First-principles data

Compound & Space group & Case & Functional & Remark & Result \\
\hline
Co & P6$_3$/mmc, hexagonal & [1-210]-oriented step edge, as found on vicinal surfaces inclined toward (10-10), on the (10-11) face, one-layer step derived from non-reconstructed vicinal (40-43), 17.0 Å terraces capped by a narrowly spaced plane pair, second most energetically favorable edge termination at the PBEsol level, its lowest-coordination site being Co with 6 nearest neighbors, mean value for Co atoms having 9 neighbors inside a 2.92 Å radius & GGA-PBEsol & - & outward displacement from the bulk site (normal to the vicinal surface) -0.03 Å; mean change in its bond lengths from the bulk -0.5 %; centre of its occupied d states (relative to the Fermi level) -2.02 eV; atomic magnetic moment 1.70 μB \\
subsurface interstitial O under the Pd(111) surface & - & the most weakly bound atom of an adsorbed layer of 15.1 O atoms/nm² (9 per cell), with the others left on the surface, most stable site 2.15 to 4.3 Å deep & r2SCAN+rVV10 on rescaled rev-vdW-DF2 geometries & the same calculation in rev-vdW-DF2 missed its lab check on pure metals; metastable, as a structure with a displaced host atom lies over 1 eV lower; reference state: metastable, as a structure with a displaced host atom lies over 1 eV lower & energy relative to O on the surface -0.67 eV \\
sulfur on the oxygen site near the a-HfO$_2$/1L-MoS$_2$ interface & - & 1.2 Å into the amorphous HfO2 from interface 1, at a site bonded to 3 Hf, Fermi level at the VBM of monolayer MoS2, against orthorhombic S8 and O2 molecules & HISS & one site in one model; includes a wider rearrangement of the stack; not converged with the cell's size; not checked against measurements & formation energy (charge +6) -2.88 eV; formation energy (charge +4) -2.41 eV; formation energy (charge +3) -0.25 eV \\
ZnO & - & Pt$_{Zn}$, total magnetic moment 1 μB for q = +1 and 0 μB for q = 0 & DD-r2SCAN & the spin is unsure; such values missed their lab check & relaxation energy (charge +1, from the geometry of charge 0) 1.11 eV; Huang Rhys factor (charge +1, from the geometry of charge 0) 31; effective phonon energy (charge +1, along the +1/0 configuration coordinate) 32 meV; relaxation energy (charge 0, from the geometry of charge +1) 1.10 eV; Huang Rhys factor (charge 0, from the geometry of charge +1) 43; effective phonon energy (charge 0, along the +1/0 configuration coordinate) 22 meV \\
W substituting for Sc at the Σ5 (310)[001] symmetric tilt grain boundary in L12 Al3Sc & - & 1.89 solute atoms per nm² & PBEsol + Landauer transport & the same calculation in r2SCAN missed its lab check on pure metals' clean boundaries; may not be converged & specific resistance added to the clean boundary's 0.18 fΩ m²; specific resistance 1.94 fΩ m²; mean electron reflection probability 53.0 %; Landauer conductance per area 0.2732 ×10¹⁵ S/m² \\
GeO$_2$ film on the Ge(001) substrate & - & mean line of the regular Ge atoms inside the amorphous GeO2 in a stack & r2SCAN ΔSCF on HSE06 geometries & one small model of the interface; includes this model's interface dipole & core-level Ge 2p binding-energy shift (relative to the mean line inside the Ge) 2.33 eV \\
bare β-Si3N4(0001) & - & W atom (bonded to 6 C) of intact adsorbed W(CO)6, coverage 0.67 per nm² & r2SCAN on r2SCAN+rVV10 geometries & the surface is metastable, as it has a lower form & Bader charge of W (ground state) 1.61 e; Bader charge of W (with the core hole, counting its charge) 1.29 e; adsorbate's gain of Bader electrons with the core hole (which overstates the charge transfer) 0.37 \\
amorphous ZrF$_4$ (a-ZrF$_4$) & - & reaction Zr(hfac)4* → Zr vacancy + Zr(hfac)4(g) at a top Zr atom (originally bonded to 6 F), 1.39 nm² supercell & r2SCAN+rVV10 & not checked against measurements; a state may be metastable; crowded by its periodic images; one site of one small amorphous model & desorption energy of the etch product 1.81 eV \\